Calculated properties

When the conversion of adsorbed MoHOF₃ and adsorbed hydrogen into adsorbed MoOF₃ and adsorbed H₂ on Mo(110) is calculated with rev-vdW-DF2 (remark: this method missed its lab check; only an estimate, as no saddle converged), the E_TS − E_IS, with the reactants adsorbed separately as the initial state is 0.86 eV.
When the conversion of adsorbed CH₂CHCHC and adsorbed oxygen into adsorbed CHCHCHC and adsorbed OH on Ru(101̄1) is calculated with rev-vdW-DF2 (remark: this method missed its lab check; a lower path, on which other bonds change too, may exist), the E_TS − E_IS, with the reactants adsorbed separately as the initial state is 1.55 eV.